Computed values

Sc2OsB2 (Immm) / DFT-r2SCAN / net magnetic moment μ: 0.00 μB/atom
LiSnF3 (R3m) / DFT-r2SCAN / net magnetic moment μ: 0.00 μB/atom
CuLa$_2$TlTe$_4$ (Cmcm) / r2SCAN+rVV10 / net magnetic moment μ: 0.00 μB/atom
LaCoSi3 (I4mm) / DFT-r2SCAN / net magnetic moment μ: 0.00 μB/atom
Y3Ru6Sn5 (Immm) / DFT-r2SCAN / net magnetic moment μ: 0.00 μB/atom
NaScAs2O7 (C2) / r2SCAN+rVV10 / net magnetic moment μ: 0.00 μB/atom
Zn$_{14}$As$_2$S$_{17}$ (Cm) / DFT-r2SCAN / net magnetic moment μ: 0.00 μB/atom
ordered CaAl$_2$Te$_{0.5}$Se$_{3.5}$ (Pm) / DFT-r2SCAN / net magnetic moment μ: 0.00 μB/atom
NaKSe (P4/nmm) / r2SCAN+rVV10 / net magnetic moment μ: 0.00 μB/atom
GeSbSe$_2$Br (R3m) / r2SCAN+rVV10 / net magnetic moment μ: 0.00 μB/atom
S$_3$Cl$_2$ (C2/c) / r2SCAN+rVV10 / net magnetic moment μ: 0.00 μB/atom
SnMgGeTe$_3$ (P3m1) / r2SCAN+rVV10 / net magnetic moment μ: 0.00 μB/atom
FeWSi (F-43m) / DFT-r2SCAN / net magnetic moment μ: 0.00 μB/atom
PdLiH$_3$ (Pm-3m) / DFT-PBEsol / net magnetic moment μ: 0.00 μB/atom
ReSr$_2$O$_3$N (Immm) / DFT-r2SCAN / net magnetic moment μ: 0.00 μB/atom
H$_3$SI (R3m) / DFT-r2SCAN / net magnetic moment μ: 0.00 μB/atom
RhTiH (P4/mmm) / DFT-r2SCAN / net magnetic moment μ: 0.00 μB/atom
VBe$_2$N$_3$ (Cmc2$_1$) / DFT-r2SCAN / net magnetic moment μ: 0.00 μB/atom
SnK$_2$F$_6$ (P-3m1) / DFT-r2SCAN / net magnetic moment μ: 0.00 μB/atom
YRhGeH (P4/nmm) / DFT-r2SCAN / net magnetic moment μ: 0.00 μB/atom
ordered Cs$_{0.5}$Na$_{0.5}$AcO$_2$ (R3m) / DFT-r2SCAN / net magnetic moment μ: 0.00 μB/atom
wurtzite GaP (P63mc) / DFT-r2SCAN / net magnetic moment μ: 0.00 μB/atom
Rb2Te (P63/mmc) / r2SCAN+rVV10 / net magnetic moment μ: 0.00 μB/atom
Li3Ir (Fm-3m) / DFT-PBE / net magnetic moment μ: 0.00 μB/atom
BiCa$_3$F$_4$ (P4/mmm) / DFT-r2SCAN / net magnetic moment μ: 0.00 μB/atom
BaCl<sub>2</sub>FHg (#139) / r2SCAN+rVV10 / net magnetic moment μ: 0.00 μB/atom
Ba3Ga3SbSi2O14 (P321) / DFT-r2SCAN / net magnetic moment μ: 0.00 μB/atom
Na$_2$SbAsF$_{12}$ (P312) / DFT-r2SCAN / net magnetic moment μ: 0.00 μB/atom
Ti$_2$N (P-3m1) / DFT-r2SCAN (remark: the magnetic order is undecided) / net magnetic moment μ: 0.15 μB/atom
Hf$_3$GeO$_8$ (P1) / DFT-r2SCAN / net magnetic moment μ: 0.00 μB/atom
CsHgScI6 (F-43m) / r2SCAN+rVV10 / net magnetic moment μ: 0.00 μB/atom
Be$_2$GeSe$_4$ (I-4) / DFT-r2SCAN / net magnetic moment μ: 0.00 μB/atom